r2SCAN run on tetragonal Ge5Se4Te (I4/mmm, tetragonal) finished: calculated density = 5.789 g/cc, nearest-neighbor distance averaged over all atoms = 2.765 Å, lattice parameter a = 4.031 Å, lattice constant c = 28.47 Å, average Ge-site bond length (6 nearest neighbors) = 2.850 Å
PBEsol run on trigonal Cu5Rh7 (P3m1, trigonal) finished: calculated density = 11.19 g/cc, nearest-neighbor distance averaged over all atoms = 2.588 Å, lattice parameter a = 2.641 Å, lattice constant c = 25.50 Å, average Rh-site bond length (12 nearest neighbors) = 2.643 Å
r2SCAN run on tetragonal perovskite BaTiO3 finished: calculated density = 5.967 g/cc, nearest-neighbor distance averaged over all atoms = 2.085 Å, lattice parameter a = 3.972 Å, lattice constant c = 4.113 Å, shortest Ti–X distance (X any atom) = 1.821 Å; vs measured: density = 6.08 g/cm³, a = 4.01 Å
PBEsol run on monoclinic Pb3Te4 (C2/m, monoclinic) finished: calculated density = 7.840 g/cc, nearest-neighbor distance averaged over all atoms = 3.021 Å, lattice parameter a = 7.946 Å, lattice parameter b = 4.538 Å, lattice constant c = 13.34 Å, conventional unit cell angle β = 94.32 °
r2SCAN run on orthorhombic Sc3GaAlSb5 (Imm2, orthorhombic) finished: calculated density = 4.196 g/cc, nearest-neighbor distance averaged over all atoms = 2.756 Å, lattice parameter a = 4.465 Å, lattice parameter b = 4.466 Å, lattice constant c = 33.35 Å, average Sc-site bond length (4 nearest neighbors) = 2.847 Å
r2SCAN run on NbW6Al (P4/mmm) finished: calculated density = 15.83 g/cc, nearest-neighbor distance averaged over all atoms = 2.747 Å, lattice parameter a = 4.486 Å, lattice constant c = 6.373 Å, average Nb-site bond length (8 nearest neighbors) = 2.742 Å
HSE06 run on NaGaTe2 (Cccm) finished: calculated density = 4.488 g/cc, nearest-neighbor distance averaged over all atoms = 2.784 Å, lattice parameter a = 5.075 Å, lattice parameter b = 14.56 Å, lattice constant c = 6.968 Å, average Na-site bond length (12 nearest neighbors) = 3.854 Å
r2SCAN run on rhombohedral Ag2NiAl4 (R-3m, rhombohedral) finished: calculated density = 5.736 g/cc, nearest-neighbor distance averaged over all atoms = 2.588 Å, lattice parameter a = 4.277 Å, lattice constant c = 20.96 Å, average Ag-site bond length (8 nearest neighbors) = 2.620 Å
r2SCAN run on trigonal Nb3TiSi2Sn2 (P-3m1, trigonal), P-3m1 order with 20% unlike pairs finished: calculated density = 6.758 g/cc, nearest-neighbor distance averaged over all atoms = 2.592 Å, lattice parameter a = 3.627 Å, lattice constant c = 26.76 Å
HSE06 run on rhombohedral B5P2AsSb2 (R3m, rhombohedral), R3m order with 12% unlike pairs finished: calculated density = 4.996 g/cc, nearest-neighbor distance averaged over all atoms = 2.036 Å, lattice parameter a = 3.440 Å, lattice constant c = 84.55 Å
r2SCAN run on CaAgO2 (P4/mmm) finished: calculated density = 5.733 g/cc, nearest-neighbor distance averaged over all atoms = 2.332 Å, lattice parameter a = 3.343 Å, lattice constant c = 4.663 Å, average O-site bond length (6 nearest neighbors) = 2.353 Å
PBEsol run on orthorhombic LaRuSi2 (Cmcm, orthorhombic) finished: calculated density = 6.582 g/cc, nearest-neighbor distance averaged over all atoms = 2.573 Å, lattice parameter a = 4.270 Å, lattice parameter b = 16.89 Å, lattice constant c = 4.144 Å, average Ru-site bond length (4 nearest neighbors) = 2.368 Å
PBEsol run on tetragonal LaNi2Sb2 (I4/mmm, tetragonal) finished: calculated density = 8.285 g/cc, nearest-neighbor distance averaged over all atoms = 2.666 Å, lattice parameter a = 4.360 Å, lattice constant c = 10.54 Å, average La-site bond length (18 nearest neighbors) = 3.459 Å
r2SCAN run on trigonal Al3VC2P2 (P-3m1, trigonal) finished: calculated density = 3.794 g/cc, nearest-neighbor distance averaged over all atoms = 2.182 Å, lattice parameter a = 3.111 Å, average Al-site bond length (3 nearest neighbors) = 2.075 Å
r2SCAN run on Ti2CoVSi2 (R3m) finished: calculated density = 5.067 g/cc, nearest-neighbor distance averaged over all atoms = 2.429 Å, lattice parameter a = 4.050 Å, lattice constant c = 18.12 Å, average V-site bond length (7 nearest neighbors) = 2.523 Å
r2SCAN run on orthorhombic Au2HgSnS2Te2 (Fmm2, orthorhombic) finished: calculated density = 7.500 g/cc, nearest-neighbor distance averaged over all atoms = 2.565 Å, lattice parameter a = 8.518 Å, lattice parameter b = 8.836 Å, lattice constant c = 12.15 Å, average Au-site bond length (4 nearest neighbors) = 2.631 Å
r2SCAN run on cubic CrMn2 (Fd-3m, cubic) finished: calculated density = 8.151 g/cc, nearest-neighbor distance averaged over all atoms = 2.398 Å, lattice parameter a = 6.414 Å, average Cr-site bond length (16 nearest neighbors) = 2.689 Å
r2SCAN run on orthorhombic HfTiTl4Al6 (Amm2, orthorhombic) finished: calculated density = 8.079 g/cc, nearest-neighbor distance averaged over all atoms = 2.769 Å
r2SCAN+D3(BJ) run on hexagonal Ni3GeSe2 (P63/mmc, hexagonal) finished: calculated density = 7.104 g/cc, nearest-neighbor distance averaged over all atoms = 2.343 Å, lattice parameter a = 3.840 Å, lattice constant c = 14.89 Å, average Se-site bond length (4 nearest neighbors) = 2.418 Å
HSE06 run on InTaO4 (C2) finished: calculated density = 8.223 g/cc, nearest-neighbor distance averaged over all atoms = 1.958 Å, lattice parameter a = 9.644 Å, lattice parameter b = 11.57 Å, lattice constant c = 7.083 Å, conventional unit cell angle β = 132.6 °
PBEsol run on cubic Au2CoSn (Fm-3m, cubic) (remark: not the ground state) finished: calculated density = 14.22 g/cc, nearest-neighbor distance averaged over all atoms = 2.788 Å, lattice parameter a = 6.438 Å, shortest Au–X distance (X any atom) = 2.788 Å
PBEsol run on hexagonal Cd3N (P-6m2, hexagonal) finished: calculated density = 8.340 g/cc, nearest-neighbor distance averaged over all atoms = 2.520 Å, lattice parameter a = 3.276 Å, lattice constant c = 7.524 Å, average Cd-site bond length (first coordination sphere) = 2.885 Å
r2SCAN run on tetragonal Ta8Ni3Pt (I4/m, tetragonal) finished: calculated density = 15.73 g/cc, nearest-neighbor distance averaged over all atoms = 2.545 Å, lattice parameter a = 8.836 Å, lattice constant c = 9.836 Å
r2SCAN run on PtCoNi14 (Amm2) finished: calculated density = 10.20 g/cc, nearest-neighbor distance averaged over all atoms = 2.462 Å, lattice parameter a = 8.138 Å, lattice parameter b = 4.979 Å, lattice constant c = 8.642 Å, average Pt-site bond length (12 nearest neighbors) = 2.515 Å